tetragonal VCoPtPd (space group I-4m2), neutral vacant Co site, 32-atom supercell, elemental reference states / DFT (PBEsol) (remark: doubtful) / E_form 1.51 eV
trigonal CdHg2Te3 (space group P3m1), neutral vacant Cd site (site 1 of 2), 36-atom supercell, elemental reference states / DFT (PBEsol) (remark: doubtful) / E_form 2.09 eV
hexagonal Lu5Ge3C (space group P63/mcm), neutral vacant C site, 36-atom supercell, elemental reference states / r²SCAN+SOC (remark: doubtful: it includes the strain energy of another functional's geometry) / E_form -0.42 eV
orthorhombic MnBiS2Cl (space group Pnma), neutral S-on-Bi antisite defect, 40-atom supercell, elemental reference states / N12 (remark: not the ground state; doubtful: it includes the strain energy of another functional's geometry) / E_form 2.14 eV
cubic Cs2LiYI6 (space group Fm-3m), neutral Y-on-Li antisite defect, 40-atom supercell, elemental reference states / DFT (PBEsol) (remark: doubtful) / E_form 1.65 eV
monoclinic MgPbSn2Te4 (space group P2/m), neutral Pb-on-Te antisite defect (next to 1 Mg, 2 Pb and 3 Sn), 32-atom supercell, elemental reference states / PET-MAD-S 1.6 (machine-learned potential) / E_form 1.75 eV
rhombohedral BaRhPd2Ga4 (space group R-3m), neutral native Ba interstitial, 32-atom supercell, elemental reference states / r2SCAN meta-GGA / E_form 3.27 eV
Ni2AuGa (space group P4/mmm), neutral Au vacancy, 32-atom cell, from the pure elements / HSE06 hybrid DFT (remark: doubtful: it includes the strain energy of another functional's geometry) / E_form 1.70 eV
InGa6P2As5 (space group Imm2), neutral P-on-As antisite (site 1 of 5), 28-atom cell, from the pure elements / HSE06 hybrid DFT (remark: doubtful: it includes the strain energy of another functional's geometry) / E_form -0.08 eV
Sr2CuNi3P4 (space group P-4m2), neutral Ni-on-P antisite (site 2 of 3), 30-atom cell, from the pure elements / PET-OMat-S (machine-learned potential) / E_form 1.18 eV
tetragonal NaMnBi (space group P4/nmm), neutral interstitial H atom, 24-atom supercell, elemental reference states / MACE-MPA-0 (machine-learned potential) / E_form -0.11 eV
orthorhombic SrCaHf2O6 (space group Imm2), neutral vacant O site (site 1 of 3), 30-atom supercell, elemental reference states / SevenNet-0 (machine-learned potential) / E_form 7.74 eV
rhombohedral MgScAu4Al2 (space group R-3m), neutral vacant Au site (next to 4 Al, 6 Au, 3 Mg and 1 Sc), 32-atom supercell, elemental reference states / HSE06 hybrid DFT (remark: doubtful: it includes the strain energy of another functional's geometry) / E_form 0.89 eV
Cu2TeCl6, neutral vacant Te site in a sheet, 36-atom supercell, elemental reference states / PET-OMat-S+D3(BJ) (machine-learned potential) / E_form 0.94 eV
trigonal W2Mo4C5Si (space group P3m1), neutral Si-on-Mo antisite defect (site 2 of 4), 48-atom supercell, elemental reference states / HSE06 hybrid DFT (remark: doubtful: it includes the strain energy of another functional's geometry) / E_form 4.14 eV
orthorhombic HfSnTe4 (space group Cmc21), neutral vacant Hf site, 36-atom supercell, elemental reference states / PET-MAD-S 1.6 (machine-learned potential) (remark: doubtful: it includes the strain energy of another functional's geometry) / E_form 4.21 eV
orthorhombic Au2Ag5Al (space group Pbam), neutral Ag-on-Al antisite defect, 32-atom supercell, elemental reference states / DFT (PBEsol) (remark: doubtful) / E_form 0.61 eV
monoclinic ordered Sn0.4Si0.1Ge0.5 (space group Cm), neutral vacant Sn site (site 3 of 4), 30-atom supercell, elemental reference states / DFT-LDA / E_form 1.62 eV
trigonal HfSn2Pt2S10 (space group P3m1), neutral interstitial Cu atom, 45-atom supercell, elemental reference states / rVV10 / E_form 0.30 eV
orthorhombic YIrSi (space group Pnma), neutral vacant Si site, 24-atom supercell, elemental reference states / r²SCAN+D3(BJ)+SOC (remark: doubtful: it includes the strain energy of another functional's geometry) / E_form 3.13 eV
orthorhombic Ga2Al2AsSb3 (space group Pmm2), neutral As-on-Ga antisite defect (next to 2 As and 2 Sb), 32-atom supercell, elemental reference states / r²SCAN+SOC (remark: doubtful: it includes the strain energy of another functional's geometry) / E_form 1.57 eV
orthorhombic La2TaN3O (space group Immm), neutral vacant Ta site, 35-atom supercell, elemental reference states / DFT (PBEsol) (remark: doubtful: the cell isn't fully relaxed) / E_form 10.95 eV
Cu2HfAs2 (space group P-3m1), neutral He interstitial, 30-atom cell, from the pure elements / r2SCAN meta-GGA / E_form 1.16 eV
rhombohedral Mo2SSe2Te (space group R3m), neutral S-on-Te antisite defect, 24-atom supercell, elemental reference states / HSE06 hybrid DFT (remark: doubtful: it includes the strain energy of another functional's geometry) / E_form -1.19 eV
spinel LiAl5O8, neutral vacant O site (next to 3 Al and 1 Li), 56-atom supercell, elemental reference states / DFT (PBEsol) / E_form 6.68 eV
HgZn7S4Te4 (space group P3m1), neutral Zn vacancy (site 4 of 7), 48-atom cell, from the pure elements / DFT (PBEsol) / E_form 1.48 eV
monoclinic SbTeI (space group C2/m), neutral native Sb interstitial, 36-atom supercell, elemental reference states / DFT-LDA (remark: doubtful: it includes the strain energy of another functional's geometry) / E_form 1.33 eV
tetragonal ordered GaAs0.8Sb0.2 (space group I-4m2), neutral Sb-on-Ga antisite defect (site 2 of 3), 30-atom supercell, elemental reference states / SevenNet-l3i5 (machine-learned potential) / E_form 1.44 eV
monoclinic Hf4AlGe7 (space group C2), neutral Ge-on-Al antisite defect, 48-atom supercell, elemental reference states / HSE06 hybrid DFT (remark: doubtful: it includes the strain energy of another functional's geometry) / E_form 0.26 eV
tetragonal CaAg2SnS4 (space group I-42m), neutral native Ca interstitial, 32-atom supercell, elemental reference states / HSE06 hybrid DFT (remark: doubtful: it includes the strain energy of another functional's geometry) / E_form -1.75 eV
orthorhombic ordered Sn0.6Si0.4 (space group Imma), neutral Sn-on-Si antisite defect (site 1 of 2), 30-atom simulation cell, Sn-rich chemical potentials / r²SCAN+rVV10 / E_form 0.09 eV
GeSi2C3 (space group Cm), neutral Ge-on-C antisite (site 1 of 3), 54-atom cell, from the pure elements / DFT-LDA (remark: doubtful: it includes the strain energy of another functional's geometry) / E_form 1.21 eV